Computed values

Formula  System  Functional  Remark  Result
AbC BaC-stacked ZrSSe on PtSe₂, with ZrSSe ordered S-Zr-Se from the bottom  atomic planes listed from the bottom, A/B/C for anions, layers strained to share one in-plane unit cell  rev-vdW-DF2  not checked against measurements  electrostatic potential step (vacuum above minus below) -21.9 mV; interlayer shear mode of rigid layers 14.9 cm-1; interlayer breathing mode of rigid layers 31.6 cm-1
SnSSe(Se-Sn-S)/ZrSe₂ in AbC CbA stacking, SnSSe on top and its atoms listed from the bottom  atomic planes listed from the bottom, A/B/C for anions, layers strained to share one in-plane unit cell  HSE06-D3(BJ) on r²SCAN+rVV10 geometries  not checked against measurements  electrostatic potential step (vacuum above minus below) -248.6 mV
PtSSe (Se-Pt-S from the top) on PtS₂ in the AbC AbC stacking  atomic planes listed from the bottom, A/B/C for anions, layers strained to share one in-plane unit cell  rev-vdW-DF2  not checked against measurements  electrostatic potential step (vacuum above minus below) 677.4 mV; interlayer shear mode of rigid layers 31.7 cm-1; interlayer breathing mode of rigid layers 29.3 cm-1
a bilayer of GaSe-type Ga2SSe (S-Ga-Ga-Se from the bottom) on SnS2 in AbC AccA stacking  sites lettered from the bottom, anions in capitals, strained to a common lattice  optB86b-vdW  not checked against measurements  electrostatic potential step (vacuum above minus below) 325.2 mV; interlayer shear mode of rigid layers 16.6 cm-1; interlayer breathing mode of rigid layers 30.4 cm-1
AbC–AccA-stacked antiparallel van der Waals heterobilayer of GaSe-type InS on SnSe₂  atomic planes listed from the bottom, A/B/C for anions, layers strained to share one in-plane unit cell  rev-vdW-DF2  not checked against measurements  electrostatic potential step (vacuum above minus below) 17.7 mV; interlayer shear mode of rigid layers 14.4 cm-1; interlayer breathing mode of rigid layers 27.0 cm-1
a bilayer of WSSe (S-W-Se from the bottom) on WSSe (Se-W-S from the bottom) in AbA BcB stacking  under a vertical pressure of 1 GPa, sites lettered from the bottom, anions in capitals  HSE06-D3(BJ) on r²SCAN+rVV10 geometries  not checked against measurements  electrostatic potential step (vacuum above minus below) -73.7 mV
an antiparallel bilayer of GaSe-type AlSe on PtSe2 midway between AbC AccA and AbC BaaB stacking  sites lettered from the bottom, anions in capitals, strained to a common lattice  optB86b-vdW  not checked against measurements  electrostatic potential step (vacuum above minus below) 198.9 mV
HfSSe/ZrS₂ van der Waals bilayer midway between AbC AcB and AbC BaC stacking, upper HfSSe layer with S facing ZrS₂, Se facing vacuum and Hf in between  atomic planes listed from the bottom, A/B/C for anions, layers strained to share one in-plane unit cell  rev-vdW-DF2  not checked against measurements  electrostatic potential step (vacuum above minus below) 16.0 mV
a bilayer of HfSSe (S-Hf-Se from the bottom) on HfS2 in AbC CaB stacking  sites lettered from the bottom, anions in capitals, strained to a common lattice  optB86b-vdW  not checked against measurements  electrostatic potential step (vacuum above minus below) 3.2 mV
bilayer of GaSe-type Ga2SSe (Se-Ga-Ga-S from the bottom) on PtSe2 in AbC AbbA stacking  atomic planes listed from the bottom, A/B/C for anions, layers strained to share one in-plane unit cell  HSE06-D3(BJ) on r²SCAN+rVV10 geometries  not checked against measurements  electrostatic potential step (vacuum above minus below) -65.3 mV
bilayer of GaSe-type GaInS2 (S-In-Ga-S from the bottom) on PtSe2 in AbC BaaB stacking  atomic planes listed from the bottom, A/B/C for anions, layers strained to share one in-plane unit cell  HSE06-D3(BJ) on r²SCAN+rVV10 geometries  not checked against measurements  electrostatic potential step (vacuum above minus below) 449.8 mV